AM05 gives monoclinic GeSiCSn (space group Cm) (at 10 GPa) a volume per atom of 16 Å³/atom.
GGA-PBEsol gives monoclinic SrCaZn₄Bi₄ (space group P2/m) a volume per atom of 28 Å³/atom.
PBE+D3(BJ) predicts that VPtTe4 (space group P2/m) (-1.5% biaxial strain in the (100) plane) has a unit cell dimension a of 5.725 Å, a cell parameter along the b axis of 3.776 Å, a c of 6.734 Å, a crystallographic density D_x of 8.627 g/cm^3, an average nearest-neighbor distance ⟨d_NN⟩ of 2.682 Å and a distance from tellurium to the closest atom in its first coordination shell of 2.670 Å.
PBE+U gives monoclinic GdPdIn₄ (space group P2₁/m) a volume per atom of 24 Å³/atom.